According to r²SCAN+rVV10, one H2 molecule on freestanding 1H-MoS2 monolayer with a one-ring vacancy cluster of three Mo and three S atomic columns (remark: r2SCAN+rVV10 missed its lab check on the few such cases measured; the empty sheet may be in a higher spin state; the molecule can also react with the sheet) has an energy of the physisorbed state relative to the separated adsorbate and surface of -0.035 eV.

According to PBEsol + non-self-consistent spin-orbit coupling on rescaled r²SCAN geometries, a freestanding [100]-oriented nanowire, 0.81 nm in diameter, of Al3 Hf1 [I4/mmm] (D0₂₂ structure, 12 atoms per repeat, Al9Hf3) (remark: functionals differ widely on its moments) has a Fermi-level DOS per atom of 0.701 states/(eV atom).

According to ωB97M-V/SMD//B3LYP-D4, Si–N bond cleavage in the silicon nitride cluster model Si(NH2)(OH)2-N(SiH3)2 by two HF molecules in aqueous solution (3 additional explicit water molecules, 1 M preassociated etchant, associative pathway) (remark: this method missed its lab check) has a Gibbs energy of the third reaction intermediate (adduct) minus the summed Gibbs energies of the individual reactants at 25 °C of -45.3 kJ/mol, a ΔG(isolated reactants → TS4 with 3 H transfers) at 25 °C of -6.2 kJ/mol, a Gibbs free energy change from the separated reactants to the fourth intermediate (an adduct) at 25 °C of -58.9 kJ/mol, a relative free energy ΔG of the Si–N bond-breaking transition state TS5 at 25 °C (separated reactants taken as zero) of -44.4 kJ/mol and a ΔG(separated reactants → product complex) at 25 °C of -94.0 kJ/mol.

According to PBEsol on HSE06 geometries, the complex formed by Al replacing Si and F replacing O (Al_Si–F_O) in zircon-type HfSiO4 (charge +1, spin 1/2, about C1 symmetry, nucleus: Si with 4 O at 1.63 Å, 3.28 Å from the atom with the most spin) has a ∫(ρ↑ − ρ↓) dV over the atom's Voronoi cell of -0.002 electrons.

According to r²SCAN with a full core hole, an O atom (neighbours Ga at 1.85 Å (which has 4 O), Ga at 1.85 Å (4 O), In at 2.26 Å (5 O); 2.37 Å from the defect) at an O vacancy (charge +2; the missing O was bonded to 2 Ga and 1 Zn; nearest metals Ga at 2.1 Å, Ga at 2.7 Å, Zn at 2.7 Å, Ga at 3.4 Å and Zn at 3.9 Å) in amorphous InGaZnO4 quenched at 270 K/ps (smeared by 1 eV, energy axis anchored to the peak position measured for ZnO) (remark: not checked against measurements; a learned potential made the glass) has a cross section at the 1st of 2 maxima in the O K-edge NEXAFS spectrum of 1.24 Mb and an oxygen K-edge photoabsorption cross section at peak 2 of 2 of 0.58 Mb.

According to r²SCAN+rVV10//rev-vdW-DF2, the reaction Ir(C2H4)2(acac)* → Ir(CH3C(O)CC(CH3)O)(C2H4)2* + H* on Ir(111) precovered with 15.5 Zn per nm² (1.61 nm² cell, acac: acetylacetonate) (remark: the same calculation in rev-vdW-DF2 missed its lab check on clean surfaces' barriers; the barrier may be far too high, as the path may not begin at the reactant's lowest pose) has a reaction barrier measured from the adsorbed reactant of 1.30 eV and an Ea,app (from the gas-phase reactant) of 0.27 eV.

According to DFT-r2SCAN, an interstitial Mo atom in a-SiOₓ (x = 1.75) (charge state +3, averaged over the lowest-energy site in each cell) (remark: this method missed its lab check; the glass is a bond-switching model) has a separation of the molybdenum atom from its closest neighbor of 2.07 angstrom.

At the HISS level, a Si dangling bond (backed by two C and one N) with added SH near the interface of nitrided SiO2 on 4H-SiC(11-20) (0.7 Å into the 4H-SiC from interface 1) (remark: one site in one model; shallow levels aren't counted; a lower structure may be missing; its depth differs with its charge) shows a stable charge state q for all Fermi levels in the 4H-SiC gap of 0.00 e.

At the r²SCAN+rVV10 level, an isolated Ir adatom on Au(100) (remark: this method missed its lab check on metal adatoms; functionals disagree on its spin; one such structure, met by chance) shows an adsorption energy from the isolated gas-phase atom, surface-incorporated or rearranged configuration of -5.326 eV.

At the DFT-r2SCAN level, a Ga atom (bonded to 5 O; 3.34 Å from the defect) at an O vacancy holding one H (charge -1; as H on metal; the missing O was bonded to 1 In and 2 Ga; nearest metals In at 1.8 Å, Ga at 1.8 Å, Ga at 2.4 Å, Ga at 3.2 Å and Ga at 3.3 Å) in amorphous phase of In-Ga-Zn-O with 1:4:1 cation stoichiometry (remark: not checked against measurements; a learned potential made the glass; metals trap two of the electrons, and in HSE06 such forms are almost never as stable as charge +1; without the cell's charged background, about 0.2 eV higher per unit of positive charge; with the core hole its sign may differ) shows an initial-state Ga 1s core-level binding energy shift relative to the Ga average in the defect-free film of -0.48 eV and an initial-state Ga 1s core-level shift (CLS) from the same atom's binding energy in the pristine structure of -0.01 eV.

According to LAK ΔSCF on r²SCAN geometries, an O atom (neighbours Ga at 1.86 Å (which has 4 O), In at 2.18 Å (5 O), In at 2.41 Å (5 O), In at 2.42 Å (6 O); 2.45 Å from the defect) at interstitial H (charge -1; as H on metal; nearest metals In at 1.9 Å, In at 2.1 Å, Ga at 2.3 Å, Ga at 2.6 Å and In at 2.8 Å) in amorphous phase of In-Ga-Zn-O with 10:1:1 cation stoichiometry (remark: not checked against measurements; a learned potential made the glass; usually not the lowest form at this charge; without the cell's charged background, about 0.2 eV higher per unit of positive charge) has an O 1s binding energy relative to the average for oxygen in the defect-free film of 0.36 eV.

According to RPBE//rev-vdW-DF2, the elementary step Si3H8* → SiH3SiH2SiH2* + H* on δ-phase Ni2Si(100) in the b < a < c axis setting (Ni termination) with Cl pre-adsorbed at 5.7 per nm² (1.05 nm² of surface per periodic cell) has an Ea,app (from the gas-phase reactant) of 0.45 eV and a ΔΔE_TS (covered − clean, each vs. gas phase) of 2.64 eV.

According to r²SCAN ΔSCF on r²SCAN+rVV10 geometries, a C atom (in C3H9Si; bonded to 3 H and Si; one of 3 alike) of the adsorbed product of the step SiMe3(NMe2) → SiMe3* + NMe2* on uncovered (111) face of aluminum (at a coverage of 0.91/nm²) (remark: not checked against measurements; the product may have lower forms) has an initial-state term of the carbon 1s core-level shift (CLS) after adding the adsorbate-free surface's work function, taking carbon bonded to 3 H and Si in an isolated (CH₃)₃SiN(CH₃)₂ molecule as zero of 0.29 eV.

At the HSE06 on r²SCAN geometries level, a Zn atom (bonded to 4 O; 2.75 Å from the defect) at an O vacancy with one H 3.5 Å away (charge -1; as H on metal; the missing O was bonded to 1 In and 2 Ga; the metals nearest to the vacant site are In at 1.5 Å, Ga at 1.7 Å, In at 2.6 Å, Ga at 2.9 Å and Ga at 3.2 Å) in amorphous phase of In-Ga-Zn-O with 1:2:1 cation stoichiometry (remark: such values missed their lab check; a learned potential made the glass; metals trap two of the electrons, and in HSE06 such forms are almost never as stable as charge +1) shows a nuclear quadrupole coupling constant C_Q of ⁶⁷Zn of 24.6 MHz.

At the rev-vdW-DF2 on r²SCAN+rVV10 geometries level, the reaction Si-N + CH3OH → Si-OCH3 + H-N of one molecule with one Si-N bond in amorphous Si2N2O (at one 1.69 Å bond picked as typical, with the attacked Si bonded to 1 O and 3 N, and the leaving N to 3 Si at angles of 90° and 156° to the bond) (remark: barely checked against measurements; a learned potential made the glass; other bonds change too; probably about 0.2 eV too low, to judge by coupled cluster on molecules; includes the molecule's move from another atom, where it may react more easily; the attacked bond doesn't fully break) shows a barrier to reaction from the molecule's energetically most favourable state beside the bond of 1.57 eV.

According to G0W0@ωB97X-D3(BJ)//ωB97X-D3(BJ), gaseous TePh2 (name: diphenyltellurium) has an IE of occupied level 1, numbered from the top with degenerate levels merged of 7.4 eV.

At the DFT-r2SCAN level, the recoil ejection of CuI from the surface of surface obtained by adding 4.6 I atoms per nm² to bare Cu(111) (kick along the outward normal to the group CuI as a whole with ligands that it shared with its neighbours, which has 9 Cu-Cu and 2 I-Cu bonds to the surface and whose Cu lies 2.22 Å below the highest atom, 0.66 nm² cell at 0 K) shows a mean length of the Cu-Cu bonds anchoring it to the surface, before the kick of 2.52 angstrom, a mean length of its I–Cu bonds with the surface prior to the kick of 2.66 angstrom, an intra-group Cu-I bond length in the unkicked structure of 2.67 angstrom, a summed Bader atomic charges of the moiety before the momentum kick of -0.22 e, a pre-kick Bader charge of the kicked Cu of 0.07 e and an avg. Bader charge (bonded Cu neighbors, pre-kick) of 0.04 e.

At the rev-vdW-DF2 level, the AbbA BaC-stacked ZrSSe/GaSe heterobilayer with ZrSSe on top, ordered S-Zr-Se from the bottom (stacking listed bottom to top, anions in uppercase, layers strained to a common in-plane lattice constant) (remark: not checked against measurements; sensitive to the choice of valence shells) shows a van der Waals gap (distance between facing atomic planes) of 3.138 angstrom.

At the rev-vdW-DF2 with HSE06 band edges level, Rh replacing Zn (Rh_Zn) in Mg1 Se8 Zn7 [F-43m] (ordered alloy, 4b site with 4 Se nearest neighbors at an average distance of 2.47 Å, chemical potentials set to those of the pure elements) (remark: not checked against measurements) shows a defect formation energy with EF halfway between the VBM and CBM of 2.75 eV and a q minimizing the formation energy E_f(q) at EF = Eg/2 above the VBM of 0.00 e.

At the binary-encounter-Bethe (BEB) theory on G0W0 levels//ωB97X-D3(BJ) level, gaseous SeH(NiPr2) (name: (diisopropylamido)hydridoselenium) (remark: this method missed its lab check) shows a total electron ionization (EI) cross-section maximum of 25.1 Å².

At the r²SCAN on r²SCAN+rVV10 geometries level, one H2 molecule in non-crystalline ZnSnO3 (remark: not checked against measurements; a learned potential made the glass; for the intact gas, which may also react with the glass; in some cells one of the path's saddles is unconfirmed, so the barrier may be too low, or a lower path may be missing, or the gas reacts beyond the saddle, or the energy may include a settling of the glass, or a lower site may be missing) shows an energy barrier for diffusion along the easiest path through the glass (highest point minus lowest-energy site, median of 3 supercells) of 1.45 eV.

At the ωB97M-V//ωB97X-D3(BJ) (ωB97X-V for some structures) level, the gas-phase conversion of W(CH3O)Cl5 to W(CH3O)2Cl4 via protonolysis by CH3OH with release of HCl shows an Eckart tunnelling correction κ for the highest-energy TS at 100 °C of 1, an Eckart tunnelling correction κ for the highest-energy TS at 200 °C of 1, an Eckart tunnelling correction κ for the highest-energy TS at 300 °C of 1 and an Eckart tunnelling correction κ for the highest-energy TS at 400 °C of 1.

At the r²SCAN+rVV10 level, Rh4 cluster adsorbed on the clean (-111) surface of monoclinic ZrO2 (lowest-energy structure found, unreacted with the surface) (remark: this method missed its lab check; rests on an intact structure that is metastable against reacting with the surface) shows an energy gain per atom on clustering of isolated adatoms (positive if clustering is favorable) of 1.01 eV and a dissociation energy for loss of one atom as an isolated adatom of 1.69 eV.

According to DFT-r2SCAN, Se on As's site next to a vacancy of As in zinc-blende GaAs [F-43m] (net spin 1 μB at charge +1 and 0 μB at charge 0) (remark: one charge is never the lowest (negative U); other motions may carry the capture; one vibration describes it poorly; from an extrapolated curve; such barriers missed their lab check, and real ones can be far lower) has an electron capture barrier from Marcus theory (initial charge state +1) of 0.13 eV.